Calculated properties

Formula  Case  Functional  Remark  Gallium-69 hyperfine parameter along the principal axis of weakest coupling [MHz]  Intermediate-magnitude principal value of the ⁶⁹Ga hyperfine tensor [MHz]  Gallium-69 hyperfine parameter along the principal axis of strongest coupling [MHz]
α-GaN  gallium-site osmium, charge +3, spin 1, about C3v symmetry, nucleus: Ga with 4 N at 1.94 to 1.96 Å, 4.55 Å from the atom with the most spin, mean of 3 alike  DFT-HSE06  the isotropic part lacks core polarization  -1.26  -1.36  -1.78
zinc-blende GaP  gallium-site osmium, charge 0, spin 1/2, about C3v symmetry, nucleus: Ga with 4 P at 2.36 to 2.40 Å, 3.82 Å from the atom with the most spin, mean of 6 alike  DFT-HSE06  the isotropic part lacks core polarization  20.7  21.2  24.4
beta-Ga2O3  gallium-site osmium, charge +2, spin 3/2, on the Ga site with 6 O at a mean 2.00 Å, about Cs symmetry, nucleus: Ga with 6 O at 1.90 to 2.19 Å, 3.17 Å from the atom with the most spin, mean of 2 alike  DFT-HSE06  the isotropic part lacks core polarization  19.1  19.4  23.0
cubic GaAs  gallium-site sodium, charge -1, spin 1/2, about C3v symmetry, nucleus: Ga with 4 As at 2.45 to 2.46 Å, 4.2 Å from the atom with the most spin, mean of 3 alike  DFT-HSE06  the isotropic part lacks core polarization  -7.72  -8.19  -9.00